Calculated properties

compound & system & method & remark & result \\
\hline
one He atom on free-standing graphene with a six-atom hole (one ring) & in its physisorption well & rev-vdW-DF2 on r2SCAN+rVV10 geometries & - & size of the largest atomic moment that opposes the main one (in its PAW sphere) 0.51 μB; size of the largest atomic moment (in its PAW sphere) 0.51 μB \\
free-standing graphene with a six-atom hole (one ring) & in a periodic sheet of 66 atoms & RPBE-D3(0) on r2SCAN+rVV10 geometries & - & size of the largest atomic moment that opposes the main one (in its PAW sphere) 0.52 μB; size of the largest atomic moment (in its PAW sphere) 0.52 μB \\
Ne/graphene (one Ne atom, pristine free-standing sheet) & at the transition state for permeation & rev-vdW-DF2 on r2SCAN+rVV10 geometries & bonds of the sheet break open & size of the largest atomic moment that opposes the main one (in its PAW sphere) 0.19 μB; size of the largest atomic moment (in its PAW sphere) 0.19 μB \\
one Kr atom on free-standing graphene with a six-atom hole (one ring) & at the equilibrium physisorption geometry & HSE06-D3(BJ) on r2SCAN+rVV10 geometries & - & size of the largest atomic moment that opposes the main one (in its PAW sphere) 0.58 μB; size of the largest atomic moment (in its PAW sphere) 0.58 μB \\
one Cl atom on free-standing monolayer h-BN with a single B vacancy & where it lands & r2SCAN+rVV10 & - & size of the largest atomic moment that opposes the main one (in its PAW sphere) 0.60 μB; size of the largest atomic moment (in its PAW sphere) 0.60 μB \\
one Ar atom on free-standing graphene with a six-atom hole (one ring) & at the transition state for passing through & RPBE-D3(0) on r2SCAN+rVV10 geometries & - & size of the largest atomic moment that opposes the main one (in its PAW sphere) 0.54 μB; size of the largest atomic moment (in its PAW sphere) 0.54 μB \\
single helium atom on a pristine suspended single-layer 1H-WSe$_2$ membrane & at the transition state for permeation & HSE06-D3(BJ) on r2SCAN+rVV10 geometries & the top may be in a higher spin state & size of the largest atomic moment that opposes the main one (in its PAW sphere) 0.51 μB; size of the largest atomic moment (in its PAW sphere) 0.51 μB; calculated gap between the filled and empty levels at Γ (in a periodic sheet of 81 atoms) 1.40 eV \\
single Br atom on freestanding 1L h-BN with one V_B defect & atom at the site where it lands & r2SCAN+rVV10 & - & size of the largest atomic moment that opposes the main one (in its PAW sphere) 0.60 μB; size of the largest atomic moment (in its PAW sphere) 0.60 μB \\